DFT results

[rVV10] PbCdS2 (Amm2): frequency of the lowest Γ-point optical mode (negative values denote imaginary frequencies) = -41.34 cm^-1
[DD-PBE0] monoclinic Cs1 Ga1 Te2 (No. 5): calculated Eg = 3.02 eV
[mBEEF] Ni2CuAl3 (Cmmm): E_form = -0.64 eV per atom
[PET-MAD-S 1.6 (machine-learned potential)] LiRhF4 (Cmmm), +2.4% uniaxial strain along [010], other dimensions held (remark: without LO-TO splitting): highest phonon wavenumber at q = 0 (without LO–TO splitting) = 560 cm^-1